First-principles data

When Sn on Si's site next to interstitial F in alpha-quartz SiO2 in P3221 (charge -1, atom: F with 1 Sn at 1.99 Å and 2 O at 2.47 to 2.57 Å, part of the defect) is calculated with HSE06 ΔSCF on r²SCAN geometries (remark: such values missed their lab check, which had only other elements), the F 1s BE shift referenced to the fluorine-on-oxygen defect with charge +1 is -7.61 eV.
We ran r²SCAN ΔSCF on r²SCAN+rVV10 geometries on an F atom (in F3Si; bonded to Si; one of 2 alike) of reacted SiF4 (split into F3Si (on Hf and O) and F (on Hf)) on clean monoclinic HfO2(-111) surface (adsorbed at an areal density of 0.76/nm²) (remark: not checked against measurements; other products may be lower) and found that its chemical shift ΔE_b of the fluorine 1s binding energy relative to fluorine bonded to silicon in SiF4 vapour is -1.84 eV, its F 1s CLS in the initial-state approximation, relative to F bonded to Si in isolated SiF4 molecules is -0.51 eV and its final-state effect on the F 1s core-electron binding energy shift from F bonded to Si in gaseous SiF4 is -1.33 eV.
We ran PBEsol ΔSCF on r²SCAN+rVV10 geometries on an F atom (bonded to C) of intact adsorbed CH2F2 on amorphous Al2O3 with 7.2 OH per nm² (coverage 0.90 per nm²) (remark: not checked against measurements; one small patch, and a learned potential made the glass; the surface is metastable, as it has a lower form) and found that its chemical shift ΔE_b of the fluorine 1s binding energy relative to fluorine bonded to carbon in CH2F2 vapour is -0.19 eV.